| crystal | symmetry | case | functional | remark | result |
|---|---|---|---|---|---|
| HgCd4STe4 | R3m, rhombohedral | +0.8% biaxial strain in the (0001) plane | MACE-MPA-0 (machine-learned potential) | without LO-TO splitting | top zone-centre optical mode 243 1/cm |
| GeSb2Se4 | R-3m, rhombohedral | -0.75% uniaxial strain along [0001] | PBE0 | - | calculated energy gap 0.91 eV |
| BaZnSiGe2 | I4mm, tetragonal | - | LDA | - | E_form -0.35 eV/atom |
| La6N4SeS | C2/m | - | r²SCAN-L | - | calculated energy gap 0.00 eV |
| MnFeF6 | R-3, rhombohedral | - | BLYP | not the ground state; doubtful: it includes the strain energy of another functional's geometry | E_form -2.46 eV/atom |
| BaTiN2 | I-42d | - | r2SCAN | - | minimum optical phonon frequency ω_min at the Γ point (imaginary modes negative) 86.10 1/cm; average ε∞ 6.963; orientationally averaged refractive index in the long-wavelength limit 2.639; birefringence (ne − no) -0.129 |
| Ga7P5Sb2 | R3m, rhombohedral | - | PBEsol+D3(BJ) | doubtful: it includes the strain energy of another functional's geometry | E_form -0.21 eV/atom |
| Zn3HgSe2STe | Pm, monoclinic | - | PBEsol | - | G_Hill 22.75 GPa; E_Hill 60.33 GPa; maximum phonon frequency at Γ (simulation cell) 263.9 1/cm; formation energy referenced to the Pm phases of Hg4Se2STe and Zn4Se2STe 21.55 meV atom⁻¹; νH 0.326; longitudinal sound speed in the polycrystalline material 3.804 km/s |